Computed values

La2WO5 in Cm by r2SCAN -> theoretical bandgap energy 1.21 eV
CaMnN2 in P21/c by r2SCAN -> net spin moment 0.00 μB/atom
LaPd2VO6 in P-1 by r2SCAN -> formation energy from the elements -2.06 eV/atom
RuNbO5 in Cc by r²SCAN+rVV10 -> theoretical direct gap E_g^dir 0.81 eV
Mg2Co in Fm-3m by r2SCAN -> crystal density 2.82 g/cc, decomposition energy (negative if stable) 453 meV atom⁻¹, cohesion energy 2.26 eV/atom, DOS at the Fermi level 0.51 per eV per atom
SrLaCuRuO6 in Pc by r²SCAN+U -> net spin moment 0.00 μB/atom
La3As4 in P-1 by r²SCAN+rVV10 -> crystal density 5.93 g/cc, decomposition energy (negative if stable) 62 meV atom⁻¹, cohesion energy 5.09 eV/atom, DOS at the Fermi level 0.06 per eV per atom
Ag4TeO5 in C2/c, (20-1) slab by r2SCAN (remark: may be polar) -> surface formation energy 0.60 J/m²
ScIrSbTe5 in P1 by r²SCAN+rVV10 -> crystal density 7.19 g/cc, decomposition energy (negative if stable) 103 meV atom⁻¹, cohesion energy 3.92 eV/atom
Zr6SnSi2 in Pnma by r2SCAN (remark: the magnetic order is undecided) -> net spin moment 0.19 μB/atom
ScCr2As2 in I4/mmm by r²SCAN+rVV10 -> max. atomic moment 2.93 Bohr magnetons, saturation magnetic polarisation J_s 0.00 T, magnitude of the spin polarisation P at the Fermi energy 0.00 %, ferromagnetic stabilization energy relative to the lowest competing magnetic order -192 meV per magnetic atom
LaFe5P3 in Cmcm, (001) slab by r2SCAN -> surface formation energy 1.58 J/m²